First-principles data

Task: estimate the r²SCAN result for HfNiPd₂ in P4/mmm.
Answer: closest Hf–Ni contact distance 2.75 angstrom and Pd–Pd nearest-neighbor distance 2.75 angstrom

Task: estimate the r²SCAN result for CaLaMg in I4mm.
Answer: closest Ca–Mg contact distance 3.42 angstrom and closest La–Mg contact distance 3.44 angstrom

Task: estimate the r²SCAN+rVV10 result for K₂CeAcTe₄ in P2/m.
Answer: closest Ce–Te contact distance 3.23 angstrom, closest Ac–Te contact distance 3.32 angstrom and closest K–Te contact distance 3.49 angstrom

Q: What does r²SCAN+rVV10 give for Cd2GeS4 in I-42m?
A: The closest Ge–S contact distance is 2.22 angstrom and the closest Cd–S contact distance is 2.53 angstrom.

Task: estimate the r²SCAN result for NaTlP₂O₇ in P1̄.
Answer: closest P–O contact distance 1.48 angstrom, closest Tl–O contact distance 2.21 angstrom and closest Na–O contact distance 2.27 angstrom

Q: What does r²SCAN give for PtSbAs in P2₁/c?
A: The closest Pt–As contact distance is 2.52 angstrom and the closest Sb–As contact distance is 2.64 angstrom.

Q: What does r²SCAN give for Y12Al7As in I4/mcm?
A: The Al–Al nearest-neighbor distance is 2.76 angstrom, the closest Y–Al contact distance is 3.00 angstrom and the closest Y–As contact distance is 3.02 angstrom.

Task: estimate the r²SCAN+rVV10 result for NaLiBa₂Cl₆ in P2₁/c.
Answer: closest Li–Cl contact distance 2.44 angstrom, closest Na–Cl contact distance 2.65 angstrom and closest Ba–Cl contact distance 3.07 angstrom

Task: estimate the r²SCAN result for Ti₂RuRh in Fm3̄m.
Answer: closest Ti–Rh contact distance 2.66 angstrom and closest Ti–Ru contact distance 2.66 angstrom

Q: What does r²SCAN give for LiAsTeO₆ in P3̄1c?
A: The closest As–O contact distance is 1.84 angstrom, the closest Te–O contact distance is 1.93 angstrom and the closest Li–O contact distance is 2.25 angstrom.

Q: What does r²SCAN give for Er₂Cr₂C₃ in C2/m?
A: The closest Cr–C contact distance is 1.88 angstrom and the closest Er–C contact distance is 2.42 angstrom.

Q: What does r²SCAN give for EuClF in P4/nmm?
A: The closest Eu–F contact distance is 2.61 angstrom and the closest Eu–Cl contact distance is 2.94 angstrom.

Q: What does r²SCAN+rVV10 give for C₁₂H₁₆N₂OS in P1̄?
A: The closest H–N contact distance is 1.02 angstrom, the closest C–H contact distance is 1.08 angstrom, the closest C–O contact distance is 1.22 angstrom, the closest C–N contact distance is 1.33 angstrom, the C–C nearest-neighbor distance is 1.39 angstrom and the closest C–S contact distance is 1.68 angstrom.

Task: estimate the r²SCAN+rVV10 result for C11H8Cl2N2O2 in P-1.
Answer: closest C–H contact distance 1.08 angstrom, closest C–O contact distance 1.21 angstrom, closest C–N contact distance 1.32 angstrom, C–C nearest-neighbor distance 1.37 angstrom, N–N nearest-neighbor distance 1.37 angstrom and closest C–Cl contact distance 1.73 angstrom

Task: estimate the r²SCAN result for FeCo₃ in P6₃/mmc.
Answer: Co–Co nearest-neighbor distance 2.46 angstrom and closest Fe–Co contact distance 2.47 angstrom

Q: What does r²SCAN+U give for KZrVF7 in Pnna?
A: The closest Zr–F contact distance is 2.00 angstrom, the closest V–F contact distance is 2.08 angstrom and the closest K–F contact distance is 2.69 angstrom.

Q: What does r²SCAN give for MgHfRhGa in F4̄3m?
A: The closest Hf–Ga contact distance is 2.79 angstrom, the closest Hf–Rh contact distance is 2.79 angstrom and the closest Mg–Rh contact distance is 2.79 angstrom.

Task: estimate the r²SCAN+rVV10 result for Rb₂SrU₂S₇ in I4/mmm.
Answer: closest U–S contact distance 2.45 angstrom, closest Rb–S contact distance 3.32 angstrom and closest Sr–S contact distance 3.44 angstrom

Task: estimate the r²SCAN result for V2IrPd in P4/mmm.
Answer: closest V–Ir contact distance 2.64 angstrom and Pd–Pd nearest-neighbor distance 2.73 angstrom

Task: estimate the r²SCAN result for Mn₆CoIr in Cmmm.
Answer: closest Mn–Co contact distance 2.56 angstrom, Mn–Mn nearest-neighbor distance 2.62 angstrom and closest Mn–Ir contact distance 2.63 angstrom

Task: estimate the r²SCAN+rVV10 result for LiCa₂InCl₆ in R3.
Answer: closest Li–Cl contact distance 2.65 angstrom, closest Ca–Cl contact distance 2.70 angstrom and closest In–Cl contact distance 3.00 angstrom

Task: estimate the r²SCAN result for ZrNiCuGa in F4̄3m.
Answer: closest Ni–Ga contact distance 2.65 angstrom, closest Zr–Cu contact distance 2.65 angstrom and closest Zr–Ni contact distance 2.65 angstrom

Q: What does r²SCAN give for W₂CrB₂ in P4/mbm?
A: The B–B nearest-neighbor distance is 1.89 angstrom, the closest W–B contact distance is 2.31 angstrom and the closest Cr–B contact distance is 2.33 angstrom.

Q: What does r²SCAN give for Ag3ClF2 in Pmmn?
A: The closest Ag–F contact distance is 2.36 angstrom and the closest Ag–Cl contact distance is 2.56 angstrom.

Q: What does r²SCAN give for La₂PaN₄ in Pbam?
A: The closest Pa–N contact distance is 2.15 angstrom and the closest La–N contact distance is 2.45 angstrom.

Task: estimate the r²SCAN result for Ca₂YZrAs₄ in P2/m.
Answer: closest Zr–As contact distance 2.77 angstrom, closest Y–As contact distance 2.87 angstrom and closest Ca–As contact distance 2.93 angstrom

Task: estimate the r²SCAN result for Ba2PtO4 in I4/mmm.
Answer: closest Pt–O contact distance 2.04 angstrom and closest Ba–O contact distance 2.65 angstrom

Task: estimate the r²SCAN result for CaYNi10 in Pmmm.
Answer: Ni–Ni nearest-neighbor distance 2.40 angstrom, closest Y–Ni contact distance 2.80 angstrom and closest Ca–Ni contact distance 2.81 angstrom

Q: What does r²SCAN+U+rVV10 give for Fe₂RhBr₈ in Cm?
A: The closest Fe–Br contact distance is 2.30 angstrom and the closest Rh–Br contact distance is 2.48 angstrom.

Task: estimate the r²SCAN result for Ba4Mg3H14 in P-62m.
Answer: closest Mg–H contact distance 1.88 angstrom and closest Ba–H contact distance 2.57 angstrom

Task: estimate the r²SCAN result for CaCuGaGe2 in I-4m2.
Answer: Ge–Ge nearest-neighbor distance 2.46 angstrom, closest Cu–Ge contact distance 2.52 angstrom, closest Ga–Ge contact distance 2.52 angstrom and closest Ca–Ge contact distance 3.25 angstrom

Q: What does r²SCAN give for TaRh₃Ga₂ in P4/mmm?
A: The closest Rh–Ga contact distance is 2.57 angstrom and the closest Ta–Rh contact distance is 2.80 angstrom.